Simulation summary

Calculations on tetragonal Sr2MgWSe6 (I4/m) with vdW-DF-C09 yield a formation energy of -1.1 eV/atom.
Calculations on monoclinic GeSi3 (Cm) (under uniaxial strain of +1% in the [001] direction) with DFT-PBE yield a V/N of 23 Å3/atom.
With LAK, we obtain for monoclinic Sr2HfSnO6 (C2/m) (remark: doubtful) a harmonic mean of the directional hole effective masses of 2.063 m0.
Calculations on monoclinic Li2ScBiS4 (C2/m) with DFT (LDA) (remark: doubtful: it includes the strain energy of another functional's geometry) yield a formation energy of -1.4 eV/atom.